According to LAK on r²SCAN geometries, an O atom (bonded to 3 In and 1 Zn; 2.89 Å from the defect) at an O vacancy with one H 2.5 Å away (charge -1; as H on metal; the missing O was bonded to 1 In and 3 Zn; the metals nearest to the vacant site are Zn at 1.5 Å, Zn at 1.7 Å, In at 2.1 Å, Zn at 2.1 Å and Zn at 3.1 Å) in In-Zn-O in the amorphous phase (In:Zn at. ratio 1:3) (remark: such values missed their lab check; a learned potential made the glass; it may ionize in a larger cell; metals trap two of the electrons, and in HSE06 such forms are almost never as stable as charge +1) has a ¹⁷O quadrupole coupling constant (C_Q) of -2.65 MHz.

According to HISS, the gallium-gallium pair (Ga_Si–Ga_Si) in diamond cubic elemental silicon (total magnetic moment 0 μB for q = 0 and 1 μB for q = -1) (remark: from an extrapolated curve; such barriers missed their lab check, and real ones can be far lower) has an electron capture barrier Eb (classical, CCD, initial charge state q = 0) of 0.06 eV.

According to r²SCAN, C at the Σ13 (510)[001] STGB in bcc W (energetically preferred site, 0.77 nm² of boundary area per solute atom) has a distance from the C solute to the nearest W atom of 2.26 Å, a Bader charge of solute C of -1.58 e and a site volume of the C solute from Voronoi tessellation of 11.0 Å^3.

At the ωB97M-V//r²SCAN+rVV10 level, SiMe3(OH) adsorbed on bare monoclinic HfO2(-111) (associative (non-dissociative) adsorption at 0.76 nm⁻²) (remark: not checked against measurements; at best metastable, as a reacted form is lower in r2SCAN+rVV10) shows an electronic adsorption energy ΔE_ads, exothermic negative of -1.69 eV.